Simulation summary

[r2SCAN] Mo2O5 (No. 65): formation energy per atom = -2.07 eV atom⁻¹
[r2SCAN] KCaF3 (Cmcm): formation energy per atom = -3.69 eV atom⁻¹
[r2SCAN+rVV10] NiPtP4 (No. 14): formation energy per atom = -0.60 eV atom⁻¹
[r2SCAN] CaPdSn (No. 62): formation energy per atom = -0.84 eV atom⁻¹
[r2SCAN] PbNb2S4 (No. 166): formation energy per atom = -1.12 eV atom⁻¹
[HSE06+D3] Zn2TeI2 (No. 166): formation energy per atom = -0.30 eV atom⁻¹
[PBEsol] YNi2Zn3 (No. 191): formation energy per atom = -0.41 eV atom⁻¹
[r2SCAN] TiCuSn (P63mc): formation energy per atom = -0.24 eV atom⁻¹
[r2SCAN+rVV10] Mg7TaO5N3 (P4mm): formation energy per atom = -2.38 eV atom⁻¹
[r2SCAN] LiInSe2 (Pna21): formation energy per atom = -1.05 eV atom⁻¹
[r2SCAN+D4] Li2BiSBr3 (P3m1): formation energy per atom = -1.23 eV atom⁻¹
[r2SCAN] CuMgCl3 (No. 167): formation energy per atom = -1.48 eV atom⁻¹
[r2SCAN] ScWO3F3 (No. 146): formation energy per atom = -3.24 eV atom⁻¹
[PBE] Li2Hg2In (No. 107): formation energy per atom = -0.30 eV atom⁻¹
[r2SCAN] PaTaTc2 (No. 225): formation energy per atom = -0.24 eV atom⁻¹
[r2SCAN+rVV10] Tl2TeO3 (No. 8): formation energy per atom = -0.99 eV atom⁻¹